First-principles data

GGA-PBEsol predicts that Au8Pd (I4/mmm, tetragonal) has a formation energy per atom of -0.04 eV/atom.

r²SCAN predicts that Ga2Zn2YSr (P-3m1, trigonal) has a formation energy per atom of -0.57 eV/atom.

HSE gives BaCsTeF (P4/nmm, tetragonal) a formation energy per atom of -2.25 eV/atom.

GGA-PBEsol predicts that Ni2TiTaSr2As4 (C222, orthorhombic) has a formation energy per atom of -0.78 eV/atom.

r²SCAN predicts that Sn2In3PtSr3 (P-62m, hexagonal) has a formation energy per atom of -0.72 eV/atom.

optB88-vdW gives Mg8RuRh3Ir2Au2 (Pm) (remark: doubtful: it includes the strain energy of another functional's geometry) a formation energy per atom of -0.46 eV/atom.

WC predicts that SnTiSrBaO6 (F-43m, cubic) has a formation energy per atom of -2.86 eV/atom.

r²SCAN+D3(BJ)-ATM gives YCu4 (I4/mmm) a formation energy per atom of -0.11 eV/atom.

LDA gives a sheet of Bi2S2Se (R-3m) (1 layer) a formation energy per atom of -0.36 eV/atom.

TM predicts that Y2La4PSb5 (P-1, triclinic) (remark: doubtful: it includes the strain energy of another functional's geometry) has a formation energy per atom of -1.29 eV/atom.

TM predicts that Rb2CrCl4 (I4/mmm) (remark: doubtful: it includes the strain energy of another functional's geometry) has a formation energy per atom of -1.71 eV/atom.

r²SCAN gives BaZn2SiGeO7 (P21/m) a formation energy per atom of -2.40 eV/atom.

MACE-MPA-0 (machine-learned potential) predicts that HgAg2GeSe3Te (Cm, monoclinic) has a formation energy per atom of -0.20 eV/atom.

PET-OMat-S (machine-learned potential) predicts that MnAgLi2Cl6 (P1, triclinic) has a formation energy per atom of -1.37 eV/atom.

r²SCAN predicts that Pb4CdS5 (I4/m) has a formation energy per atom of -0.69 eV/atom.

PET-MAD-S 1.6 (machine-learned potential) predicts that Au3Sc4Ge (R-3m, rhombohedral) has a formation energy per atom of -0.83 eV/atom.

optPBE-vdW gives ZrNb2MoN4 (P3m1) (remark: doubtful: it includes the strain energy of another functional's geometry) a formation energy per atom of -1.12 eV/atom.

revTPSS gives MgSr2Sb2 (Cmc21, orthorhombic) (remark: doubtful: it includes the strain energy of another functional's geometry) a formation energy per atom of -0.98 eV/atom.

HSE gives Pd7Rh2 (P-31m, trigonal) (remark: doubtful: it includes the strain energy of another functional's geometry) a formation energy per atom of 0.06 eV/atom.

MACE-MPA-0+D3(BJ) (machine-learned potential) predicts that Mg4HgSeTe4 (Imm2) has a formation energy per atom of -0.72 eV/atom.

PET-OMat-S (machine-learned potential) predicts that ScTaRuFe (F-43m) has a formation energy per atom of -0.38 eV/atom.

PET-MAD-S 1.6 (machine-learned potential) predicts that Ta2Tl3RbS2Br10 (Pmm2, orthorhombic) has a formation energy per atom of -1.27 eV/atom.

GGA-PBEsol predicts that Bi4GaAl3Cd4Te4 (R3m, rhombohedral) has a formation energy per atom of -0.15 eV/atom.

r²SCAN gives HgAlBSnO6 (R3, rhombohedral) a formation energy per atom of -1.92 eV/atom.

r²SCAN+D3(BJ) gives a two-dimensional crystal of Bi2SSeI2 (Pm, monoclinic) (number of layers: 1) a formation energy per atom of -0.55 eV/atom.

PET-OMAD-S (machine-learned potential) gives Sn4Pb4ZnMgTe10 (Pm, monoclinic) a formation energy per atom of -0.35 eV/atom.

r²SCAN predicts that Ti2Se3 (R-3, rhombohedral) has a formation energy per atom of -1.36 eV/atom.

LDA predicts that GaIrO4 (I41md, tetragonal) (remark: doubtful: it includes the strain energy of another functional's geometry) has a formation energy per atom of -1.57 eV/atom.

MS0 gives a two-dimensional crystal of Sb3Se4 (R-3m, rhombohedral) (number of layers: 1) (remark: doubtful: it includes the strain energy of another functional's geometry) a formation energy per atom of -0.12 eV/atom.

r²SCAN predicts that La3Ir7Rh2 (R-3m) has a formation energy per atom of -0.61 eV/atom.

GGA-PBEsol gives Ga8Zn4Mn (Immm, orthorhombic) a formation energy per atom of 0.00 eV/atom.

MACE-MPA-0 (machine-learned potential) predicts that Mn2Fe5Co (P3m1) has a formation energy per atom of 0.06 eV/atom.